First-principles data

Task: estimate the MEAM (force field) result for Fe in I4/mmm (-2% biaxial strain in the (100) plane).
Answer: strain energy 9.691 meV per atom and average in-plane stress (tensile positive) -6.745 GPa

Q: What does CHGNet 0.3.0 (machine-learned potential) give for Mn3Fe3Ge2 in P-6m2 (-4.5% strain along [0001], no Poisson relaxation)?
A: The strain energy is 11.17 meV per atom and the uniaxial normal stress (compression negative) is -7.056 GPa.

Q: What does r2SCAN give for WO3 in Pm-3m (+1% biaxial strain in the (001) plane, other dimensions held)?
A: The strain energy is 5.547 meV per atom and the average in-plane stress (tensile positive) is 6.728 GPa.

Q: What does PBE+D3(BJ) give for MoSeTe in P-3m1 ((0001) in-plane biaxial strain of -3.6%, no out-of-plane cell relaxation)?
A: The strain energy is 37.97 meV per atom and the average in-plane stress (tensile positive) is -8.227 GPa.

Q: What does LDA give for ScN (scandium nitride) in P6_3/mmc ((0001) biaxial strain, ε = -0.75%)?
A: The strain energy is 1.781 meV per atom and the average in-plane stress (tensile positive) is -3.031 GPa.

Task: estimate the MACE-MPA-0 (machine-learned potential) result for HfCo6Ge3Si3 in P-6m2 (uniaxial strain ε = -1.5% along [11-20]).
Answer: strain energy 2.444 meV per atom and uniaxial normal stress (compression negative) -4.171 GPa

Task: estimate the rigid-ion Morse (force field) result for HT-clinoenstatite magnesium metasilicate (uniaxial strain ε = +0.5% along [100]).
Answer: strain energy 0.107 meV per atom and uniaxial normal stress (compression negative) 0.610 GPa

Task: estimate the SevenNet-0 (machine-learned potential) result for ordered W0.5Mo0.5N in Cc ((001) biaxial strain, ε = -2%).
Answer: strain energy 18.56 meV per atom and average in-plane stress (tensile positive) -14.90 GPa